DFT results

Crystal & Symmetry & System & Functional & Result \\
\hline
SiP & C2/m & +3% uniaxial strain along [010], other dimensions held & r2SCAN+D4 & energy relative to the unstrained structure 9.599 meV per atom; uniaxial stress σ (positive in tension) 4.794 GPa \\
LiScC & F$\bar{4}$3m & +2% uniaxial strain parallel to [111] & DFT-r2SCAN & energy relative to the unstrained structure 1.754 meV per atom; uniaxial stress σ (positive in tension) 2.348 GPa \\
chalcopyrite cadmium germanium diarsenide & - & -1.5% uniaxial strain parallel to [110] & GAM & energy relative to the unstrained structure 1.452 meV per atom; uniaxial stress σ (positive in tension) -1.042 GPa \\
Sc$_3$CuO$_6$ & P$\bar{1}$ & +1.5% isotropic strain within the (010) plane & DFT-r2SCAN & energy relative to the unstrained structure 5.259 meV per atom; ⟨σ$_∥$⟩ (tension positive) 5.072 GPa \\
Hf$_2$GaBi$_3$ & P$\bar{4}$m2 & -4.5% isotropic strain within the (001) plane & PET-MAD-S 1.6 (machine-learned potential) & energy relative to the unstrained structure 52.38 meV per atom; ⟨σ$_∥$⟩ (tension positive) -8.672 GPa \\
HfTa$_2$WO$_{10}$ & P4mm & shear strain of +5.4% between the [110] and [001] directions & DFT-r2SCAN & energy relative to the unstrained structure 2.744 meV per atom; shearing stress (τ) 1.289 GPa \\
SiSn & Pmma & +2.4% isotropic strain within the (001) plane & PET-OMAD-S (machine-learned potential) & energy relative to the unstrained structure 6.839 meV per atom; ⟨σ$_∥$⟩ (tension positive) 1.696 GPa \\
CdSnAsSb & R3m & +4.5% uniaxial strain parallel to [0001] & PET-OMat-S (machine-learned potential) & energy relative to the unstrained structure 9.950 meV per atom; uniaxial stress σ (positive in tension) 1.991 GPa \\
cobalt digermanide & Cmce & shear strain of +5.4% between the [001] and [100] directions & CHGNet 0.3.0 (machine-learned potential) & energy relative to the unstrained structure 0.269 meV per atom; shearing stress (τ) 0.066 GPa \\
In$_2$Al$_4$P$_3$Sb$_3$ & P3m1 & -1% isotropic strain within the (11$\bar{2}$0) plane & DFT-PBEsol & energy relative to the unstrained structure 1.943 meV per atom; ⟨σ$_∥$⟩ (tension positive) -1.191 GPa \\
zinc monoxide & P6$_3$mc & -1% isotropic strain within the (11$\bar{2}$0) plane & Tersoff (force field) & energy relative to the unstrained structure 0.861 meV per atom; ⟨σ$_∥$⟩ (tension positive) -0.674 GPa \\
Hg$_5$Se$_2$Te$_3$ & R3m & +0.75% uniaxial strain parallel to [1$\bar{1}$00] & Stillinger-Weber (force field) & energy relative to the unstrained structure 0.249 meV per atom; uniaxial stress σ (positive in tension) 0.321 GPa \\
B$_3$As$_2$Sb & I$\bar{4}$m2 & -2% isotropic strain within the (001) plane & DFT-PBEsol & energy relative to the unstrained structure 10.59 meV per atom; ⟨σ$_∥$⟩ (tension positive) -5.860 GPa \\
cinnabar (mercury(II) sulfide) & P3$_2$21 & +0.8% isotropic strain within the (11$\bar{2}$0) plane & rVV10 & energy relative to the unstrained structure 0.502 meV per atom; ⟨σ$_∥$⟩ (tension positive) 0.397 GPa \\
Nb6Cr & C2/m & +1% uniaxial strain along [100] & GFN1-xTB (tight binding) & energy relative to the unstrained structure 0.457 meV per atom; uniaxial stress σ (positive in tension) 0.841 GPa \\
LaBN$_2$ & R$\bar{3}$m & -1.5% isotropic strain within the (10$\bar{1}$0) plane & DFT-PBEsol & energy relative to the unstrained structure 4.562 meV per atom; ⟨σ$_∥$⟩ (tension positive) -2.948 GPa \\